TPSS gives Mg₆SeSTe₄ (space group #143) an electron effective mass of 0.22 electron masses. mBJ gives BiSbSe3 (space group Cc) an electron effective mass of 0.48 electron masses. r2SCAN meta-GGA gives scandium indium aluminum nitride (Sc$_{2}$In$_{3}$Al$_{2}$N$_{7}$) (space group R3m, rhombohedral) an electron effective mass of 0.58 electron masses. DFT (PBEsol) gives hafnium zirconium titanium oxide (Hf$_{2}$ZrTiO$_{8}$) (space group Cm, monoclinic) (at 4 GPa) an electron effective mass of 0.97 electron masses. DFT (PBEsol) gives K$_{2}$TaAsO$_{6}$ (space group Fm$\bar{3}$m, cubic) an electron effective mass of 0.35 electron masses. DFT-LDA predicts that ordered Si$_{0.25}$Ge$_{0.75}$O$_{2}$ (space group Immm, orthorhombic) has an electron effective mass of 0.30 electron masses. DFT (PBE) gives lead tin telluride (Pb$_{4}$Sn$_{3}$Te$_{7}$) (space group C2/m, monoclinic) (+2% uniaxial strain along [100]) an electron effective mass of 0.13 electron masses. PBE+D3(BJ) gives Sb$_{2}$SSeI$_{2}$ (space group Pmn2$_{1}$, orthorhombic) (+3.6% shear strain between [100] and [001]) an electron effective mass of 0.33 electron masses. DFT (PBEsol) predicts that SrSnS3 (space group Pnma) (+4.5% uniaxial strain along [100], other dimensions held) has an electron effective mass of 0.56 electron masses. PBE+D3 gives InAlO3 (space group R3c) (+1.5% biaxial strain in the (0001) plane) an electron effective mass of 0.26 electron masses. PBE+D3(BJ) predicts that Ga8Se7S (space group P3m1) (at 1.5 GPa) has an electron effective mass of 0.12 electron masses. LAK predicts that ordered Sn$_{0.5}$Si$_{0.5}$O$_{2}$ (space group P$\bar{6}$m2, hexagonal) (on the lattice of GeSiO4) has an electron effective mass of 0.63 electron masses.